According to ωB97M-V/SMD//B3LYP-D4, the aqueous cleavage of the B-O bond of [B(OH)3-OH]⁻ by H2O2 (keeping its O-O bond) (3 further explicit waters, etchant at 1 mol/L, dissociative path) (remark: this method missed its lab check) has a ΔG(separated reactants → reactant complex) at 25 °C of 4.1 kJ mol⁻¹, a Gibbs energy of the first transition state relative to the separated reactants (B-O breaks and H transfer, 25 °C) of 48.4 kJ/mol, a G_INT − ΣG(isolated reactants) at 25 °C for the bond-broken intermediate with the vacated site unoccupied of 12.0 kJ mol⁻¹, a Gibbs energy at 25 °C of the second transition state, where the boron–oxygen bond forms, referenced to infinitely separated reactants of 34.6 kJ mol⁻¹ and a product-complex free energy at 25 °C, referenced to the free reactants of -2.4 kJ mol⁻¹.

At the r²SCAN on HSE06 geometries level, the phosphorus–hydrogen complex (P(Si)–H(i)) in beta-trisilicon tetranitride (charge -1, spin 1/2, about C1 symmetry, nucleus: H with 1 N at 1.02 Å, part of the defect, 2.65 Å from the atom with the most spin) (remark: this charge is never the stable one) shows an isotropic hyperfine constant a of the ¹H nucleus of 0.13 MHz, an electron–nuclear dipolar coupling A_dip of ¹H (A∥ = A_iso + 2A_dip) of 2.17 MHz and an integrated spin magnetization in the atom's Voronoi volume of 0.002 electrons.

At the HSE06 level, a vacancy of Mg in MgO [Fm-3m] (charge +1, spin 3/2, about C2v symmetry, nucleus: Mg with 6 O at 2.06 to 2.13 Å, 2.12 Å from the atom with the most spin, mean of 2 alike) (remark: HSE06, which gave the structure, may spread the hole too far) shows a CQ(²⁵Mg) of -2.76 MHz, an electric field gradient asymmetry parameter of 0.33, an integrated spin magnetization in the atom's Voronoi volume of -0.009 electrons, a s-projected spin magnetization within the atom's PAW sphere of -0.002 electrons, a local p-channel spin population (PAW-sphere projection) of -0.002 electrons and an integrated d spin density inside the atomic PAW sphere of -0.001 electrons.

According to one-shot HSE06 on r²SCAN+rVV10 orbitals and geometries, a vacuum-separated Hf0.5Zr0.5O2 (001) slab containing 8 cation planes and constructed from the tetragonal structure (space group P42/nmc) (indexed on a 3.6 × 3.6 × 5.2 Å cell, Hf and Zr in alternate planes, bare) (remark: not checked against measurements) has a surface formation energy (mean of both faces) of 1.30 J m-2, a total energy relative to the bulk m-phase (P21/c) of 385.3 meV per cation and an energy of the parent bulk crystal relative to the bulk monoclinic (P21/c) phase of 125.5 meV per cation.